First-principles data

* tetragonal AuZr₂ (space group I4/mmm), silver incorporated on the gold sublattice (Ag_Au), 1/9 substitution: GGA-PBE cell parameter a 3.299 angstrom, c 11.74 angstrom, average distance from the dopant site to its 12 nearest neighbors 3.090 angstrom, per-atom volume change ΔV/V_0 0.060 %
* tetragonal AsBiIn₂ (space group P4mm), 2D slab, number of layers: 2: rev-vdW-DF2 cleaving energy 0.67 J m⁻²
* orthorhombic Fe₃Ni₈Pt (space group Pmmm), cobalt incorporated on the nickel sublattice (Co_Ni) (site 1 of 5), 12.5% Co doping: GGA-PBEsol cell parameter a 3.569 angstrom, b-axis length 3.534 angstrom, c 10.51 angstrom, average distance from the dopant site to its 12 nearest neighbors 2.471 angstrom, per-atom volume change ΔV/V_0 -0.149 %
* hexagonal H₆LaO₆Y (space group P6̄), neutral interstitial lithium atom (Liᵢ), supercell of 28 atoms: rVV10 M_tot per cell 0.974 μB, max. atomic spin moment m_s 0.050 μB